First-principles data

When orthorhombic intermetallic Nb11Os (Immm) (at a pressure of 6 GPa) is calculated with DFT (LDA), the mean density of states in a window of roughly ±0.4 eV centred on EF is 1.072 states/eV per atom. When monoclinic YSc3Cu4Si4 (yttrium scandium copper silicide) (C2/m) is calculated with PET-OMat-S (machine-learned potential), the compression modulus is 100 GPa.